We ran PBEsol on orthorhombic Hf3Nb5N8 [Fmm2] (-1.5% biaxial strain in the (001) plane) and found that its V/N is 10.5 A^3/atom.
When rhombohedral GePb3C6 [R3m] is calculated with rev-vdW-DF2, the V/N is 14.7 A^3/atom.
We ran MACE-MPA-0 (machine-learned potential) on tetragonal La3RuAl2O9 [P4/mmm] and found that its modulus of rigidity (Hill average) is 83.95 GPa, its Young's modulus (Voigt–Reuss–Hill average) is 221.5 GPa, its elastic tensor component C11 is 335.1 GPa, its elastic tensor component C12 is 152.2 GPa, its elastic tensor component C13 is 135.2 GPa and its elastic tensor component C33 is 323.9 GPa.
We ran PBE on tetragonal ScAsO4 [I-4] and found that its V/N is 23.1 A^3/atom.
We ran r2SCAN+D3(BJ)-ATM on HfNbTi2O8 [Cmm2] (+3% shear strain between [100] and [001]) (remark: doubtful) and found that its density of electronic states g(E) within roughly 0.4 eV on either side of the Fermi level is 0.295 states/eV per atom and its spin polarisation in the vicinity of the Fermi level is 70.37 %.
When tetragonal Cs2AuGaI6 [P4/mmm] is calculated with r2SCAN, the theoretical density is 5.433 g/cm³, the average nearest-neighbor distance is 3.095 Å, the lattice parameter along the a axis is 5.816 Å, the lattice parameter c is 11.69 Å and the mean bond length between the Ga site and its 6 nearest neighbours is 2.854 Å.
We ran r2SCAN on scheelite-type CaSeO4 (on the lattice of CaMoO4) and found that its min. optical phonon freq. at Γ (imag. as negative) is 147.3 cm^-1.
We ran PET-OMat-S (machine-learned potential) on ScAlN2 [P4/mmm] (+1% biaxial strain in the (110) plane) and found that its V/N is 10.3 A^3/atom.
When trigonal Cd3HgSTe3 [P3m1] is calculated with PBEsol, the computed band gap is 0.00 eV.
We ran PBE on tetragonal Sr2TiRuO6 [P4/mmm] (+0.75% biaxial strain in the (001) plane) and found that its V/N is 12.4 A^3/atom.
We ran LDA on cubic AsTe [Fm-3m] and found that its density of electronic states g(E) within roughly 0.2 eV on either side of the Fermi level is 0.546 states/eV per atom and its ⟨vF⟩ is 14.83 10⁵ m/s.
We ran revPBE on HfAu2 [I4/mmm] and found that its density of electronic states g(E) within roughly 0.2 eV on either side of the Fermi level is 0.547 states/eV per atom and its ⟨vF⟩ is 3.123 10⁵ m/s.
We ran PBE on tetragonal HfGeTi2O8 [P422] and found that its ΔEf is -2.57 eV atom⁻¹.
We ran LDA on monoclinic BiP2 [P2_1/m] and found that its ΔEf is 0.19 eV atom⁻¹.
When monoclinic WMoO6 [P2_1] is calculated with SevenNet-0 (machine-learned potential), the bulk modulus is 51 GPa.
When tetragonal BaSnO2S [P4/mmm] is calculated with r2SCAN, the DOS at EF is 0.068 states/eV per atom.
We ran PBE+D3(BJ) on tetragonal CdMgZn2Se4 [P-42m] (+2.4% biaxial strain in the (110) plane) and found that its computed smallest direct gap is 0.962 eV.
When hexagonal TiTaSi2 [P-6m2] is calculated with PBE, the computed band gap is 0.00 eV.
We ran rigid-ion Morse (force field) on monoclinic Ti3SiO8 [C2/m] (-1% biaxial strain in the (001) plane) and found that its strain energy Es is 2.899 meV/atom and its mean biaxial stress (tension positive) is -4.696 GPa.
We ran PBE on orthorhombic ZrTi2TaSi4 [Pmmm] (at 16 GPa) and found that its V/N is 14.4 A^3/atom.
We ran GFN1-xTB (tight binding) on cubic Al4PAs3 [P-43m] (-1% uniaxial strain along [001]) and found that its strain energy Es is 0.357 meV/atom and its uniaxial stress σ (positive in tension) is -0.519 GPa.
When tetragonal SrPbSn2O6 [I-42m] is calculated with AM05, the conduction-band effective mass is 0.43 m₀.
When orthorhombic K2CoGe2O6 [C222_1] is calculated with r2SCAN, the maximum local spin moment is 2.640 μB.
We ran PET-OMat-S (machine-learned potential) on monoclinic Ta2TiVGe4 [P2/m] and found that its ΔEf is -0.06 eV atom⁻¹.